DFT results

HSE run on hexagonal La2O3 (P-3m1), F on O's site next to Ge on La's site, charge +1, spin 1/2, on the O site with 6 La at a mean 2.73 Å, about Cs symmetry, nucleus: La with 7 O at 2.34 to 2.70 Å, 3.48 Å from the atom with the most spin (remark: this charge is never the stable one; the isotropic part lacks core polarization) finished: A_iso(¹³⁹La) = 15.6 MHz, anisotropic ¹³⁹La hyperfine coupling constant b (A∥ = a + 2b) = 0.59 MHz